At the r²SCAN+rVV10 level, tetragonal Bi3In12Sb in P4/mmm shows an electronic density of states N(EF) with SO coupling of 0.46 per eV per atom.
According to r²SCAN, tetragonal Rh5MnSc4 in P4/mmm (remark: metallic, and in good metals electrons carry most of the heat) has a B/G ratio of 2.22, a P-wave velocity VP of 5.63 km/s, a shear sound velocity of 2.99 km/s, an average acoustic velocity of 3.34 km/s, a Debye temperature TD of 394 K and a minimum lattice thermal conductivity κ_min of 1.0 W/(m K).
According to r²SCAN, hexagonal CoMn3Nb2 in P6_3/mmc has a bulk resistivity times mean free path along the axis where the product is largest of 24.8 ×10⁻¹⁶ Ω m².
According to r²SCAN, Ba2AuSn in P21/m has a n(Ba 5p) per atom summed over filled states of 6.0, a barycentre of the filled part of the Ba 5p band referenced to the Fermi energy of -14.15 eV, a n(Au 5d) per atom summed over filled states of 9.8, a barycentre of the filled part of the Au 5d band referenced to the Fermi energy of -4.36 eV, a n(Sn 5s) per atom summed over filled states of 1.7 and a barycentre of the filled part of the Sn 5s band referenced to the Fermi energy of -6.88 eV.
According to r²SCAN, monoclinic AlAu11Ca in C2/m has an imaginary dielectric function ε2 (interband only) at 3 eV of 8.0 and an imaginary dielectric function ε2 (interband only) at 5 eV of 5.1.
At the r²SCAN level, orthorhombic MnV12Ge3 in Pmmm shows an avg. Bader charge (V) of 0.44 e, an avg. Bader charge (Mn) of -1.09 e and an avg. Bader charge (Ge) of -1.41 e.
According to r²SCAN+rVV10, monoclinic YLaCs2Se4 in P2/m has an enthalpy of formation of -2.06 eV/atom.
At the r²SCAN level, orthorhombic PuK3O4 in Cmmm shows a density-of-states mass of conduction electrons of 23 m_0, an effective density of states in the conduction band at 300 K of 2.8e+21 cm^-3, an energy separation to the next conduction band of the same spin of 0.08 eV, an effective mass (holes) of 7.0 m_0, a m*_DOS,h of 11 m_0 and a hole effective density of states (Nv) at 300 K of 9.7e+20 cm^-3.
At the r²SCAN+rVV10 level, monoclinic In2BiLaSe4 in P2/m shows an elastic modulus c44 of 26.3 GPa, an elastic modulus c55 of 26.2 GPa, an elastic modulus c66 of 23.0 GPa, an elastic modulus c15 of -13.2 GPa, an elastic modulus c25 of 13.4 GPa and an elastic modulus c35 of 0.5 GPa.
At the r²SCAN+rVV10 level, tetragonal ordered Sr0.8Ca0.2Te in I4/mmm shows a hole effective mass mh* in the (001) plane of 0.64 m_0 and a hole mass parallel to the c-axis of 0.74 m_0.
According to r²SCAN, cubic Rh3MnS4 in P-43m has a DOS at EF of 0.73 per eV per atom.
At the HSE level, monoclinic RhKF4 in P2_1/c shows a theoretical bandgap energy of 3.15 eV.
According to r²SCAN, Sr3In5 in Cmcm has an imaginary dielectric function ε2 (interband only) at 0.5 eV of 25, an imaginary dielectric function ε2 (interband only) at 0.75 eV of 24, an imaginary dielectric function ε2 (interband only) at 1 eV of 22, an imaginary dielectric function ε2 (interband only) at 1.25 eV of 24, an imaginary dielectric function ε2 (interband only) at 1.5 eV of 29 and an imaginary dielectric function ε2 (interband only) at 2 eV of 23.
According to r²SCAN, orthorhombic CaBi4Ti4O15 (calcium bismuth titanate) in Cmc2_1 has a compression modulus of 93 GPa.
At the r²SCAN+rVV10 level, BiAlSCl4 in I-4 shows an electric field gradient Vzz at Bi of -30.5 ×10²¹ V/m², a η of the EFG at Bi of 0.16, an abs(CQ) for Bi of 311 MHz, a highest ν_NQR(Bi) of 51.8 MHz, an electric field gradient Vzz at Al of -1.17 ×10²¹ V/m² and a η of the EFG at Al of 0.98.
At the r²SCAN level, monoclinic NiBa2H4 in C2/c shows a minimum Ni–H interatomic distance of 1.60 angstrom and a minimum Ba–H interatomic distance of 2.69 angstrom.
According to r²SCAN, ScBe3As3 in R-3 has a theoretical smallest direct gap of 0.77 eV.
At the r²SCAN+rVV10 level, the 119Sn Mössbauer effect in monoclinic SnTl2Cs2Br6 in C2/m shows a Sn isomer shift relative to CaSnO3 or SnO2 of 4.20 mm/s, a quadrupole splitting ΔEQ of Sn of 0.05 mm/s, an electric field gradient Vzz at Sn of -0.64 ×10²¹ V/m² and a η of the EFG at Sn of 0.02.
According to r²SCAN, Pt3CuAs8 in R-3 has a ratio of absorption cross-section to particle volume for a small sphere suspended in water at wavelengths of 400 to 700 nm of 8.7 μm²/μm³ and a ratio of absorption cross-section to particle volume for a small sphere suspended in water at wavelengths of 700 to 1350 nm of 3.0 μm²/μm³.
According to r²SCAN+rVV10, trigonal HgSb2 in P-3m1 has an enthalpy of formation of 0.04 eV/atom.
At the r²SCAN level, orthorhombic IrNiMg4La2 in Amm2 shows an elastic modulus c11 of 80.5 GPa, an elastic modulus c12 of 57.7 GPa, an elastic modulus c13 of 31.9 GPa, an elastic modulus c22 of 80.5 GPa, an elastic modulus c23 of 50.9 GPa and an elastic modulus c33 of 92.7 GPa.
At the r²SCAN shifted to the HSE06 gap level, monoclinic NaYPO4F in C2/m shows a refractive index at 589 nm for light polarized at 46° to a of 1.64, a refractive index n along [010] at λ = 589 nm of 1.65 and an index of refraction at 589 nm for light polarized 30° from the c-axis of 1.67.
According to r²SCAN, tetragonal Ir4RhNb5 in P4/mmm has a mean Bader basin volume V_Bader of Nb of 12.9 Å3, a mean Bader basin volume V_Bader of Rh of 17.8 Å3 and a mean Bader basin volume V_Bader of Ir of 19.0 Å3.
At the r²SCAN+rVV10 level, rhombohedral MgIn2Te4 (magnesium indium telluride) in R-3m shows an elastic modulus c11 of 56.7 GPa, an elastic modulus c12 of 24.6 GPa, an elastic modulus c13 of 12.1 GPa, an elastic modulus c33 of 42.3 GPa, an elastic modulus c44 of 9.3 GPa and an elastic modulus c14 of -2.0 GPa.
According to r²SCAN, tetragonal Bi2Ni4Ti3Sb2 in I-42m has an avg. Bader charge (Ti) of 1.39 e, an avg. Bader charge (Ni) of -0.75 e, an avg. Bader charge (Bi) of -0.32 e and an avg. Bader charge (Sb) of -0.26 e.
According to r²SCAN+rVV10, Rb2Ga2P2S9 in Pmn21 has an enthalpy of formation of -0.84 eV/atom.
At the r²SCAN shifted to the HSE06 gap level, monoclinic TaGaCdO5 in C2/c shows an index of refraction at 589 nm for light polarized 5° from the c-axis of 2.05, a refractive index n along [010] at λ = 589 nm of 2.05 and a n(589 nm) nearly ⊥ bc of 2.10.
According to r²SCAN, Zr2PdZn in I4/mmm has a hyperbolic bandwidth of 0.00 eV and a mean imaginary part of the interband dielectric function from 800 to 2500 nm of 38.
According to r²SCAN+rVV10, monoclinic SmTl2P2S7 in C2/c has a n(Tl 6s) per atom summed over filled states of 2.0, a VBM-referenced center of mass of the occupied Tl 6s partial DOS of -3.75 eV, a n(Tl 6p) per atom summed over filled states of 0.8, a n(Sm 5d) per atom summed over filled states of 1.8, a n(P 3p) per atom summed over filled states of 2.9 and a n(S 3p) per atom summed over filled states of 4.5.
At the HSE level, monoclinic AlGaBaO4 in C2 shows a theoretical bandgap energy of 5.36 eV.
According to r²SCAN, the 121Sb Mössbauer effect in cubic Sc3CSb in Pm-3m has an isomer shift at Sb nuclei (InSb standard) of 2.17 mm/s and an e²qQ for Sb of 0.00 mm/s.
According to r²SCAN+rVV10, SrZnBiSb in I4/mmm has a minimum Zn–Sb interatomic distance of 2.77 angstrom, a nearest-neighbour spacing d(Bi–Bi) of 3.17 angstrom and a minimum Sr–Sb interatomic distance of 3.43 angstrom.